| Crystal | Symmetry | Method | Result |
|---|---|---|---|
| KSrMnBr$_5$ | C2/c | r2SCAN+U+rVV10 | mean Bader effective charge Q$_B$ of K 0.87 e; mean Bader effective charge Q$_B$ of Sr 1.59 e; mean Bader effective charge Q$_B$ of Mn 1.32 e; mean Bader effective charge Q$_B$ of Br -0.76 e |
| Ca$_3$Ni$_3$Cu | Cmcm | DFT (r2SCAN) | mean Bader effective charge Q$_B$ of Ca 1.27 e; mean Bader effective charge Q$_B$ of Ni -1.05 e; mean Bader effective charge Q$_B$ of Cu -0.65 e |
| MnRhZnGa | F-43m | DFT (r2SCAN) | mean Bader effective charge Q$_B$ of Mn 0.62 e; mean Bader effective charge Q$_B$ of Rh -0.95 e; mean Bader effective charge Q$_B$ of Zn 0.19 e; mean Bader effective charge Q$_B$ of Ga 0.14 e |
| Ag7Zn2Al2 | Imm2 | DFT (r2SCAN) | mean Bader effective charge Q$_B$ of Ag -0.41 e; mean Bader effective charge Q$_B$ of Zn 0.24 e; mean Bader effective charge Q$_B$ of Al 1.20 e |
| V$_{12}$Ga$_3$P | Pmmm | DFT (r2SCAN) | mean Bader effective charge Q$_B$ of V 0.44 e; mean Bader effective charge Q$_B$ of Ga -1.19 e; mean Bader effective charge Q$_B$ of P -1.67 e |
| CaCo$_2$Si$_2$N | I4/mmm | DFT (r2SCAN) | mean Bader effective charge Q$_B$ of Ca 1.49 e; mean Bader effective charge Q$_B$ of Co -0.64 e; mean Bader effective charge Q$_B$ of Si 1.06 e; mean Bader effective charge Q$_B$ of N -2.33 e |
| BiSc4Te3 | I4/mmm | r2SCAN+rVV10 | mean Bader effective charge Q$_B$ of Bi -1.64 e; mean Bader effective charge Q$_B$ of Sc 1.52 e; mean Bader effective charge Q$_B$ of Te -1.48 e |
| Rb$_2$SrCd$_2$O$_4$ | C2/m | DFT (r2SCAN) | mean Bader effective charge Q$_B$ of Rb 0.81 e; mean Bader effective charge Q$_B$ of Sr 1.57 e; mean Bader effective charge Q$_B$ of Cd 1.04 e; mean Bader effective charge Q$_B$ of O -1.32 e |
| TaVC | P3m1 | DFT (r2SCAN) | mean Bader effective charge Q$_B$ of Ta 0.92 e; mean Bader effective charge Q$_B$ of V 0.97 e; mean Bader effective charge Q$_B$ of C -1.88 e |
| MoNi2Rh | Pnma | DFT (r2SCAN) | mean Bader effective charge Q$_B$ of Mo 0.90 e; mean Bader effective charge Q$_B$ of Ni -0.17 e; mean Bader effective charge Q$_B$ of Rh -0.56 e |
| Y2AlGe6 | C2/m | DFT (r2SCAN) | mean Bader effective charge Q$_B$ of Y 1.64 e; mean Bader effective charge Q$_B$ of Al 1.73 e; mean Bader effective charge Q$_B$ of Ge -0.83 e |
| BaSr$_2$CaPd | P4/mmm | DFT (r2SCAN) | mean Bader effective charge Q$_B$ of Ba 0.40 e; mean Bader effective charge Q$_B$ of Sr 0.97 e; mean Bader effective charge Q$_B$ of Ca 0.81 e; mean Bader effective charge Q$_B$ of Pd -3.02 e |
| Cu$_2$InAlTe$_4$ | I$\bar{4}$2m | r2SCAN+rVV10 | mean Bader effective charge Q$_B$ of Cu 0.21 e; mean Bader effective charge Q$_B$ of In 0.81 e; mean Bader effective charge Q$_B$ of Al 1.96 e; mean Bader effective charge Q$_B$ of Te -0.80 e |
| GaAl$_5$ | Cmmm | DFT (r2SCAN) | mean Bader effective charge Q$_B$ of Ga -0.87 e; mean Bader effective charge Q$_B$ of Al 0.17 e |
| BaIrInSn | R3m | DFT (r2SCAN) | mean Bader effective charge Q$_B$ of Ba 1.23 e; mean Bader effective charge Q$_B$ of Ir -1.38 e; mean Bader effective charge Q$_B$ of In 0.08 e; mean Bader effective charge Q$_B$ of Sn 0.07 e |
| Ba$_2$LuO$_3$Br | P4/nmm | DFT (r2SCAN) | mean Bader effective charge Q$_B$ of Ba 1.53 e; mean Bader effective charge Q$_B$ of Lu 2.09 e; mean Bader effective charge Q$_B$ of O -1.45 e; mean Bader effective charge Q$_B$ of Br -0.79 e |